Simulation summary

Formula & Symmetry & Case & Method & Result \\
\hline
inverse spinel magnesium gallate & P4$_{1}$22 & Mg antisite on the Ga site, site 4b at 0.5 0.24 0, in the growth that favours it most & r2SCAN with HSE06 band edges & E$_{f}$(q = +1, E$_{F}$ = E$_{VBM}$) 1.39 eV; E$_{f}$(q = 0, E$_{F}$ = E$_{VBM}$) 1.41 eV; E$_{f}$(q = -1, E$_{F}$ = E$_{VBM}$) 2.85 eV \\
orthorhombic InCuRhCa$_{2}$ & Imm2 & (011) face, terminated by Ca over Rh & r²SCAN & work function 3.07 eV \\
AgAlO2 & Pna21 & interstitial Ag & r2SCAN with HSE06 band edges & donor level (1+/0) above E$_{v}$ 2.32 eV; donor ionization energy (1+/0) 0.07 eV \\
orthorhombic BiMg$_{2}$O$_{6}$P & Cmcm & (110) face, terminated by MgO over 2 O & r²SCAN & occupied surface-state level above the bulk VBM 0.90 eV; energy of the lowest unoccupied surface state below the CBM 0.42 eV; isotropic surface stress f (tensile positive) 0.1 N/m \\
monoclinic Ru$_{3}$Sr$_{2}$O$_{8}$ & C2/m & (31-1) face, terminated by O over O and Ru, from the bulk band edges & r²SCAN & electron affinity χ 3.95 eV \\
rhombohedral Pt$_{2}$Te$_{3}$ & R-3m & Pt–Te antisite pair, charge: 0 & r2SCAN+rVV10 & close anti-site pair energy 2.46 eV \\
Cu6Zn3As4S12 & R3 & (10-11) surface, ending in Zn (out of ZnS) over S (out of AsS) and Cu, from the bulk band edges & r²SCAN & VBM depth below vacuum 5.00 eV \\
hexagonal VNb$_{3}$Se$_{6}$ & P6$_{3}$22 & (10-10) face, terminated by a half layer of Nb$_{2}$Se$_{4}$ over Nb$_{2}$VSe$_{4}$ & r²SCAN & sphere-integrated magnetisation of the outermost vanadium atoms 2.15 μ_B \\
zircon (ZrSiO$_{4}$) & - & complex of a P-for-Si substitution and a missing O atom & HSE & complex binding energy for P$_{Si}^{1+}$ + V$_{O}^{2+}$ -> (P$_{Si}$–V$_{O}$)$^{3+}$ (energy released on pairing) -0.81 eV; complex binding energy for P$_{Si}^{1+}$ + V$_{O}^{0}$ -> (P$_{Si}$–V$_{O}$)$^{1+}$ (energy released on pairing) 1.03 eV; complex binding energy for P$_{Si}^{1+}$ + V$_{O}^{1-}$ -> (P$_{Si}$–V$_{O}$)$^{0}$ (energy released on pairing) 1.51 eV; complex binding energy for P$_{Si}^{1-}$ + V$_{O}^{0}$ -> (P$_{Si}$–V$_{O}$)$^{1-}$ (energy released on pairing) 1.21 eV; complex binding energy for P$_{Si}^{1-}$ + V$_{O}^{2-}$ -> (P$_{Si}$–V$_{O}$)$^{3-}$ (energy released on pairing) 1.74 eV \\
V$_{2.25}$Mo$_{0.75}$B$_{2}$ & P4/mbm & random solid solution & r²SCAN & cell volume per atom 10.2 Å^3/atom \\
hexagonal W$_{8}$Sn$_{5}$O$_{22}$ & P6$_{3}$/m & missing O atom, site 2a at 0 0 0.25 & DD-RSH-CAM & double donor level (2+/1+) above E$_{v}$ 1.25 eV; double donor level (2+/1+) below E$_{c}$ 1.42 eV; donor level (1+/0) above E$_{v}$ 1.61 eV; donor ionization energy (1+/0) 1.06 eV \\
monoclinic lithium tetrabromogallate (LiGaBr$_{4}$) & P2$_{1}$/c & (010) face, terminated by 2 Br (out of GaBr$_{3}$) over GaBr (out of GaBr$_{3}$), Br, Li, Li, Br and GaBr$_{3}$, from the bulk band edges & r2SCAN+rVV10 & electron affinity χ 3.59 eV \\